monoclinic HfO2 (P21/c), N on O's site next to Nb on Hf's site / PBE0 (remark: the host may rearrange around N_O–Nb_Hf(+4); the host may rearrange around N_O(+3)) / complex binding energy for N<sub>O</sub> (q = +3) + Nb<sub>Hf</sub> (q = +1) -> (N<sub>O</sub>-Nb<sub>Hf</sub>) (q = +4) (positive means attraction) -0.38 eV